DFT results

- aluminum phosphate [P2₁, No. 4], (001) surface, 4.5 Å film: revPBE+D3(BJ) electron affinity 2.48 eV
- GeSb2Se2Te2 [R3m], sheet, 1 layer: DFT (LDA) formation energy -0.14 eV per atom
- rock-salt lead telluride [Fm-3m, No. 225], neutral point defect V_Te, 32-atom cell, Te-rich: DFT (LDA) formation energy 2.13 eV
- dinickel boride [I4/mcm, No. 140], neutral point defect B_Ni, 24-atom cell, B-rich: SevenNet-l3i5 (machine-learned potential) formation energy 0.92 eV
- PtCo, thin (11-20)-oriented layer, about 8 Å thick ({110} on the underlying cubic axes): optB88-vdW computed band gap 0.00 eV
- Al₂Ga₂NAsP₂ [Cm, No. 8]: DFT-PBE energy of mixing from Ga2Al2NP3 and Ga2Al2NAs3 in the Cm structure -9.116 meV/atom
- CaKCO₃F [P-6m2, No. 187], (11-20) surface, 7.6 Å film: DFT-PBEsol electron affinity 1.78 eV
- InSc₅N₆ [C2/m, No. 12], (100) surface, 14.3 Å film: DFT-PBE computed smallest direct gap 0.161 eV
- Cs4Li2InGaCl12 [I4/mmm]: DFT-PBEsol hole mass (harmonic mean over directions) 1.622 m_e
- InTi [P-6m2, No. 187], (11-20) surface, 7.7 Å film: DFT-PBE net magnetic moment 0.25 μB per atom
- magnesium phosphide [P-3m1, No. 164]: DFT-PBEsol lattice constant a 4.137 Å, lattice constant c 6.481 Å, density 2.332 g/cm³, mean distance to the nearest neighbour 2.579 Å, shortest distance between two atoms 2.518 Å [experimental value: Mg3P2 (Ia-3): density 2.1 g/cm³]
- SnHfSe₄ [P2/m, No. 10], 2D form, 3 layers: DFT (LDA) computed band gap 0.00 eV